First-principles data

α-Gd (10-10), terminated by Gd over Gd by r2SCAN => moment within spheres of topmost atoms (Gd) 7.73 μB
YSc (Pmma), (100) surface, ending in YSc over YSc by r2SCAN => moment within spheres of topmost atoms (Y) 0.15 μB, moment within spheres of topmost atoms (Sc) 0.25 μB
Pd(AsF6)2 (01-1) (P-1, triclinic), terminated by F over F and F by r2SCAN+rVV10 => moment within spheres of topmost atoms (Pd) 1.45 μB
CrTi2S6 (10-1) (C2/m, monoclinic), terminated by S over S, Ti and S by r2SCAN+rVV10 => moment within spheres of topmost atoms (Cr) 2.52 μB
TaMoO4 (010) (Cmmm, orthorhombic), terminated by O over TaMoO2 by r2SCAN+U => moment within spheres of topmost atoms (Mo) 1.64 μB
Ca2InRhO6 (010) (P2_1/c, monoclinic), terminated by O over O by r2SCAN => moment within spheres of topmost atoms (Rh) 0.88 μB
MgNi2O3(O2) (Cmcm, orthorhombic), (021) slab, terminated by a half-occupied layer of Ni over a half-occupied layer of Mg, a half-occupied layer of O, a half-occupied layer of O, a half-occupied layer of O, a half-occupied layer of O, a half-occupied layer of Mg, a half-occupied layer of Ni and O by r2SCAN => moment within spheres of topmost atoms (Ni) 0.99 μB, moment within spheres of topmost atoms (O) 0.14 μB
ZrVGe (I4/mmm), (001) surface, ending in Zr over Ge by r2SCAN => moment within spheres of topmost atoms (V) 1.04 μB
Nb3VS6 (0001) (P6_322, hexagonal), terminated by a half-occupied layer of V over 3 S by r2SCAN => moment within spheres of topmost atoms (V) 2.26 μB
C8H8CoN4O2S2 (001) (P2_1/c, monoclinic), terminated by HO over H by r2SCAN+rVV10 => moment within spheres of topmost atoms (Co) 2.40 μB
CoNiAl2 (102) (P4/mmm, tetragonal), terminated by CoNiAl2 over CoNiAl2 by r2SCAN => moment within spheres of topmost atoms (Co) 1.13 μB
V6O13 (Fmmm), (012) surface, ending in VO over O and VO by r2SCAN => moment within spheres of topmost atoms (V) 0.73 μB